Computed values

Q: What does r2SCAN give for the undissociated screw dislocation in GaAs in F-43m (Burgers vector 1/2⟨110⟩, line along ⟨110⟩, core structure: shuffle set, in the middle of a six-membered ring, dipole array with cores 20 Å apart) (remark: not checked against measurements)?
A: The E_core (rc = b) is 0.451 eV/Å, the dislocation energy per unit length, including core and elastic contributions is 0.838 eV/Å, the prelogarithmic energy factor is 0.358 eV/Å and the excess volume per unit length of dislocation line is 1.5 Å³/Å.

Q: What does r2SCAN molecular dynamics give for one impact of a neutral 25 eV Ar atom on reconstructed variant of F-bearing amorphous Al2O3 (projectile launched perpendicular to the surface, aimed to miss aluminum 1.6 Å deep by 0.41 Å and oxygen 0.8 Å deep by 1.94 Å, 0 K substrate, depths taken from the highest host atom, negative above it) (remark: one trajectory, not a mean; a learned potential made the glass)?
A: The projectile KE after 1.2 fs is 25.05 eV, the projectile KE after 7.1 fs is 24.99 eV, the projectile KE after 13 fs is 24.31 eV, the projectile KE after 19 fs is 20.77 eV, the projectile KE after 25.4 fs is 7.70 eV and the projectile KE after 28.3 fs is 2.63 eV.

Task: estimate the rev-vdW-DF2//r2SCAN+rVV10 result for the ligand transfer F* + MoO2Cl2 → Cl* + MoO2FCl, which hands Cl to a top Zn atom (originally bonded to 4 F and 1 O) on fluorinated w-ZnO(10-10) (11.9 F/nm²) (1.34 nm² supercell) (remark: not checked against measurements; other bonds change too; the surface is metastable, as it has a lower form).
Answer: ΔE_reaction, most strongly bound state found to noninteracting products 0.71 eV

Task: estimate the optB88-vdW//rev-vdW-DF2 result for cyclo[CCH2CH2CHCHCH2CH2CH] adsorbed on Ir(111) precovered with 3.9 N per nm² (1.03 nm² cell) (remark: the same calculation in rev-vdW-DF2 missed its lab check on clean surfaces; the layer rearranges into a higher form than its reference, and a lower one may exist).
Answer: ΔEf [CH4(g)/H2(g) reference] 6.85 eV and ΔΔE_ads vs. clean surface (positive = weaker binding) 0.56 eV

Q: What does r2SCAN give for N at the Te position (N_Te) in ZnTe in F-43m (charge -1, Td symmetry, local vibrational mode: the 2nd highest of 2, mostly of atoms other than the defect's N)?
A: The maximum kinetic energy distribution (KED) fraction among the 4 zinc atoms 1.99 Å from the defect's nitrogen is 0.24, the squared amplitude of the normalized mass-weighted eigenvector on a Zn atom 1.99 Å from the defect N, 2nd largest of 4 such values is 0.24, the fraction of the mode's kinetic energy on a Zn atom 1.99 Å from the defect's N atom (3rd largest fraction among 4 such atoms) is 0.24 and the kinetic energy fraction of the mode localized on the 4th largest contributor of the 4 Zn neighbors at 1.99 Å from the defect N is 0.23.

Q: What does harmonic transition-state theory on optB88-vdW//rev-vdW-DF2 give for the reaction AlCpCl* → AlCl* + (Cp)* on Al-terminated NiAl(100) (remark: the same calculation in rev-vdW-DF2 missed its lab check on barriers; an adsorbate's ring lies on the surface, and has nearly left its metal)?
A: The log10(kf/s⁻¹) at 200 °C is 3.0, the log10(kf/s⁻¹) at 300 °C is 4.9 and the log10(kf/s⁻¹) at 400 °C is 6.3.

Task: estimate the ωB97M-V//r2SCAN+rVV10 result for the reaction Zn(C2H5)2(g) + H* → ZnC2H5* + C2H6(g) (exchange with a surface group; the molecule's C atom bonds to the surface group's H atom, and the rest of the molecule stays on the surface) at a surface N adatom on H-covered GaN(0001)-2×2 with N adatoms (1.05 nm² cell) (remark: not checked against measurements; a lower path may exist).
Answer: activation barrier relative to the adsorbed state 1.64 eV, saddle-point energy relative to the separated reactants 0.91 eV, reverse barrier from the adsorbed products 2.15 eV and overall kinetic barrier for reaction and desorption (largest cumulative climb between any state and a later one) 1.64 eV

Task: estimate the PBEsol result for perovskite BaZrO3 with 1 Cd for Ba in 8 formula units (stress-free, space group Pm, pseudocubic axes a ≤ b ≤ c) (remark: not checked against measurements; includes local shifts around the defects).
Answer: average a-axis polar displacement of zirconium atoms 0.000 Å, mean polar displacement Δ_Zr along b 0.022 Å and average polar displacement of Zr along c 0.046 Å

Task: estimate the harmonic transition-state theory on optB88-vdW//rev-vdW-DF2 result for Al(C2H5)3* → Al(C2H5)2* + C2H5* on N(CH3)2-precovered (3.4 nm⁻²) Al/Sc-terminated Al3Sc(111) (supercell area of 1.16 nm²) (remark: the same calculation in rev-vdW-DF2 missed its lab check on clean surfaces' barriers; the layer rearranges into a higher form than its reference, and a lower one may exist; may be too fast, as any rise to the separated fragments isn't counted).
Answer: log10(kf/s⁻¹) at 200 °C 0.3, log10(kf/s⁻¹) at 300 °C 1.9 and log10(kf/s⁻¹) at 400 °C 3.1

Task: estimate the HSE06 on r2SCAN geometries result for Ti_Si at a 60-degree perfect dislocation in Si in Fd-3m (Burgers vector 1/2⟨110⟩, line along ⟨110⟩, glide plane (111), core structure: glide set, with a 5/7 ring and its core atoms paired along the line, one defect per 15.4 Å of line) (remark: not checked against measurements).
Answer: most stable charge state at the dislocation core with the Fermi level at mid-gap 0.00 e, most stable charge state in the bulk with the Fermi level at mid-gap 0.00 e and Fermi level above the bulk VBM at which the defect in the bulk changes between charge states 0 and -1 0.96 eV

Q: What does r2SCAN ΔSCF on HSE06 geometries give for an O atom (bonded to 3 Al at 1.75 to 1.89 Å; 1.9 Å from the defect's centre; 3.0 Å into the amorphous Al2O3 from the interface at the Ga face (0001) of Al0.25Ga0.75N) at an O vacancy (charge +2; 2.7 Å into the amorphous Al2O3 from the interface at the Ga face (0001) of Al0.25Ga0.75N) in a stack of Al2O3/Al0.25Ga0.75N(0001) interface (remark: atoms' shifts narrowly missed their lab check; one small model of the interface; the glass has partly ordered)?
A: The O 1s CLS vs. the same atom with the defect absent is 1.84 eV.

Q: What does LAK on r2SCAN geometries give for an O atom (bonded to 3 Ga; 2.48 Å from the defect) at an O vacancy holding one H (charge -1; as H on metal; the missing O was bonded to 1 In, 2 Ga and 1 Zn; nearest metals Ga at 1.5 Å, Zn at 1.7 Å, In at 2.4 Å, Ga at 2.5 Å and Ga at 2.9 Å) in non-crystalline InGaZnO4 (remark: such values missed their lab check; a learned potential made the glass; it may ionize in a larger cell; metals trap two of the electrons, and in HSE06 such forms are almost never as stable as charge +1)?
A: The C_Q (e²qQ/h) of ¹⁷O is 4.90 MHz.

Q: What does PW6B95-D3(BJ)//ωB97X-D3(BJ) give for the protonolysis reaction MoF5(g) + CH3OH(g) → Mo(CH3O)F4(g) + HF(g) (remark: the same calculation in ωB97M-V missed its lab check on transition metals' reaction enthalpies)?
A: The enthalpy change of the reaction at 298 K is -31.5 kJ mol⁻¹.

Task: estimate the result of a collision-limit estimate on r2SCAN-D4//PBE0-D3(BJ) with Lindemann falloff for the gas-phase reaction NbCp(CO)4 → NbCp(CO)3 + CO (remark: not checked against measurements; a ground state's spin is unsure; the products need a change of spin).
Answer: log10(k_max / s⁻¹) at 300 °C in 100 Pa N2, with k_max an upper bound on the rate constant -0.1

Task: estimate the r2SCAN with semicore states result for an In atom (bonded to 5 O at 2.09 to 2.24 Å) in amorphous In-Zn mixed oxide with a molar In-to-Zn ratio of 2:1 (undefected host, quenched structure no. 3) (remark: such values missed their lab check, which had only other elements; a learned potential made the glass).
Answer: ¹¹⁵In NQCC (C_Q) 222 MHz

Task: estimate the r2SCAN+rVV10 result for the clean p(2×2)-reconstructed Ge(100) surface with asymmetric (buckled) dimers after uptake of 7.8 Cl atoms/nm² (1.28 nm² supercell) (remark: a rebuilt layer, which a real surface needn't reach).
Answer: number of broken back bonds per cell 3

Q: What does optB86b-vdW give for untwisted (0°) bilayer CdI2 in the AbC BcA registry (stacking order: bottom → top, anions: uppercase) (remark: not checked against measurements)?
A: The E_VBM − E_vac (top side) is -6.357 eV and the EC − E_vac,top is -4.217 eV.

Q: What does r2SCAN+rVV10 on rev-vdW-DF2 geometries give for an ordered monolayer of the thiol C6H5F9S (R-SH → RS* + ½ H2, R = 1H,1H,2H,2H-perfluorohexyl) on pristine (100) facet of Cu (coverage 3.16 molecules nm⁻², 1 per surface cell) (remark: this kind of calculation missed its lab check; without the metal adatoms that real thiolates bind; such changes were mostly too negative)?
A: The work function shift relative to the uncoated surface is 0.07 eV.

Task: estimate the PBE0-D3(BJ)/SMD//B3LYP-D4 with no outer waters result for the aqueous reaction [V(H2O)6]3+ + C6H5O73- ⇄ [V(C6H5O7)(H2O)3] + 3 H2O (ligand, in any protonation state: citrate) (remark: the same calculation in ωB97M-V/SMD missed its lab check; the method's mean absolute error on like measurements is 10.0 log units).
Answer: log stability constant (log₁₀ K) at 25 °C 40.4

Q: What does HSE06 give for N on O's site in amorphous Ga-Zn oxide (Ga:Zn = 2:1) (at an O site originally bonded to Ga at 1.94 Å, Zn at 1.97 Å, Zn at 1.98 Å, Ga at 2.13 Å) (remark: a learned potential made the glass; not checked against measurements, and a related check on crystals missed; a single hole may be bound too weakly; one site in one model; includes a lasting rearrangement of the glass)?
A: The effective electron correlation energy (U) is -0.81 eV.

Task: estimate the ωB97M-V//r2SCAN+rVV10 result for the ligand transfer F* + CH3COOH → CH3COO* + HF, which hands CH3COO to a top Hf atom (originally bonded to 6 F) on HfF4(100) (1.52 nm² supercell) (remark: r2SCAN+rVV10 missed its lab check on barriers).
Answer: activation barrier relative to the adsorbed state 1.20 eV, transition-state energy vs. reactants at infinite separation -0.72 eV and reverse barrier from the adsorbed products 0.36 eV

Task: estimate the r2SCAN on HSE06 geometries result for Os at the Ti position (Os_Ti) in rutile TiO2 (charge -1, spin 1/2, about C2h symmetry, nucleus: Ti with 6 O at 1.87 to 2.05 Å, 2.84 Å from the atom with the most spin, mean of 2 alike).
Answer: spin density integrated over the atom's Voronoi cell -0.008 electrons

Task: estimate the r2SCAN result for the bound He–vacancy pair, with the vacancy on the N site, in Ti2N in P42/mnm (remark: not checked against measurements).
Answer: log₁₀ cv for 50% He trapping at 100 °C (cv in vacancies per host atom) -5.6, log₁₀ cv for 50% He trapping at 400 °C (cv in vacancies per host atom) -3.1 and log₁₀ cv for 50% He trapping at 800 °C (cv in vacancies per host atom) -2.0

Q: What does rev-vdW-DF2 give for SiCl2* → SiCl* + Cl* on C-precovered, Si-terminated Mo3Si(110) (8.9 C/nm²) (supercell area of 1.35 nm²) (remark: this method missed its lab check on clean surfaces' barriers; the saddle has no imaginary mode on a rigid slab; the surface itself rearranges; may include a further rebuilding of the surface)?
A: The ΔΔE_TS (covered − clean, each vs. gas phase) is 0.48 eV.

Task: estimate the HSE06 result for In at the Sn position (In_Sn) in tetragonal rutile SnO2 (charge 0, spin 1/2, about Cs symmetry, nucleus: In with 6 O at 2.09 to 2.29 Å, part of the defect, 2.29 Å from the atom with the most spin).
Answer: ¹¹⁵In nuclear quadrupole coupling constant 158 MHz, nuclear quadrupole coupling asymmetry η 0.17, spin density integrated over the atom's Voronoi cell -0.004 electrons, integrated s spin density inside the atomic PAW sphere -0.002 electrons, p-projected spin magnetization within the atom's PAW sphere -0.004 electrons and d-orbital spin population in the atom's PAW sphere -0.001 electrons

Q: What does PBEsol ΔSCF on r2SCAN+rVV10 geometries give for an O atom (bonded to H and C, and to Hf of the surface; donating an H bond to O) of intact adsorbed iPrOH on bare monoclinic HfO2(001) (coverage 0.95 per nm²) (remark: not checked against measurements; the surface is metastable, as it has a lower form; at best metastable, as a reacted form is lower; a bond of the surface opens)?
A: The O 1s XPS binding-energy shift w.r.t. O bonded to H and C in gas-phase (CH3)2CHOH is 0.30 eV.

Q: What does PBEsol on HSE06 geometries give for Mg on Ga's site next to O on P's site in zinc-blende GaP in F-43m (charge -1, spin 1/2, about Cs symmetry, nucleus: Ga with 4 P at 2.35 to 2.36 Å, 3.87 Å from the atom with the most spin, mean of 2 alike) (remark: the isotropic part lacks core polarization)?
A: The gallium-69 contact hyperfine constant is 142 MHz and the ⁶⁹Ga anisotropic hyperfine parameter b (A∥ = a + 2b) is 5.42 MHz.

Task: estimate the r2SCAN result for Ir at the Ti position (Ir_Ti) in Ti2AlN in P63/mmc (remark: not checked against measurements).
Answer: defect formation energy of dissolved Ir, chemical potentials fixed by bulk Ir and bulk Ti 2.44 eV

Q: What does r2SCAN on HSE06 geometries give for Re at the Ga position (Re_Ga) in monoclinic Ga2O3 (charge +2, spin 1, on the Ga site with 6 O at a mean 2.00 Å, about C1 symmetry, nucleus: Ga with 4 O at 1.81 to 1.90 Å, 3.42 Å from the atom with the most spin) (remark: the isotropic part lacks core polarization; in a test radical the isotropic part was over 25% off the all-electron value)?
A: The gallium-69 contact hyperfine constant is 22.8 MHz and the ⁶⁹Ga anisotropic hyperfine parameter b (A∥ = a + 2b) is 1.78 MHz.

Task: estimate the ωB97M-V//ωB97X-D3(BJ) result for the gas-phase dissociative ionization e⁻ + AsMe2(SiMe3) → AsMe2⁺ + SiMe3 + 2 e⁻ (remark: not checked against measurements).
Answer: thermochemical threshold at 0 K 10.64 eV

Task: estimate the DD-r2SCAN result for a Ti–vacancy defect pair (Ti_Mg–Va_O) in rocksalt MgO (most stable configuration of each charge state) (remark: the supercell may bias an open shell's anisotropy; not checked against measurements).
Answer: lowest eigenvalue of the elastic dipole tensor in charge state +1, with the Fermi level at the VBM (positive for lattice expansion) 2.4 eV, intermediate principal double-force moment of the defect (elastic dipole, positive = expansive), charge +1, Fermi level at the top of the valence band 4.5 eV and maximum principal elastic dipole, charge +1, EF − E_VBM = 0 (positive for expansion) 4.9 eV

Q: What does LAK on r2SCAN geometries give for an O atom (bonded to 1 In, 1 Ga and 1 Zn; 3.46 Å from the defect) at an O vacancy (charge 0; the missing O was bonded to 2 Ga; nearest metals Ga at 1.7 Å, Ga at 1.7 Å, Zn at 2.7 Å, Ga at 2.9 Å and Zn at 3.1 Å) in amorphous InGaZnO_x (In/Ga/Zn molar ratio 1/4/1) (remark: such values missed their lab check; a learned potential made the glass)?
A: The C_Q (e²qQ/h) of ¹⁷O is 5.47 MHz.